DFT results

formula & case & functional & remark & spin-up minus spin-down s-electron count in the atomic PAW sphere [electrons] & n$_p$↑ − n$_p$↓ within the atomic PAW sphere [electrons] \\
\hline
amorphous InGaZnO4 of low density (5.53 g/cm³) & O atom (neighbours Ga at 1.91 Å (which has 4 O), Zn at 1.92 Å (2 O), Zn at 2.12 Å (4 O), In at 2.27 Å (6 O); 3.37 Å from the defect) at an O vacancy holding one H (charge 0; as H on metal; the missing O was bonded to 1 In and 2 Zn; nearest metals Zn at 1.5 Å, Zn at 2.2 Å, In at 2.3 Å, Ga at 3.0 Å and Zn at 3.4 Å) & r²SCAN & a learned potential made the glass; it may ionize in a larger cell; this form is never the stable one in HSE06 & 0.006 & 0.032 \\